Calculated properties

| formula | case | theory | proportion of the band due to the named motion [%] |
|---|---|---|---|
| α-cristobalite SiO2(101) with a single-silanol density of 4.9 nm⁻² | band of the scissor of CH2 bonded to C and N (mixed with the antisymmetric deformation of CH3 bonded to C; one mode per cell) at the reacting site before the step O-Hf(NEtMe)(OH)2* + H2O → O-Hf(OH)3* + HNEtMe (earlier: Hf(NEtMe)4 binds at O-H and loses NEtMe as HNEtMe, then H2O replaces the grafted group's NEtMe with OH, releasing HNEtMe (twice)), 1.6 nm² supercell | r2SCAN+rVV10 | 53 |